Simulation summary

Task: estimate the r²SCAN result for PSc2Zr in Cmcm.
Answer: Drude plasma frequency 1.79 eV, rms electron group velocity at EF 2.12 ×10⁵ m/s, ρλ 36.0 ×10⁻¹⁶ Ω m², minimum plasma frequency 0.96 eV, largest principal plasma frequency 2.62 eV and resistivity × MFP along the best axis 17.7 ×10⁻¹⁶ Ω m²

Task: estimate the r²SCAN result for Cu8Pt3 in C2/m.
Answer: interband contribution to ε2 at 3 eV 11 and interband contribution to ε2 at 5 eV 4.8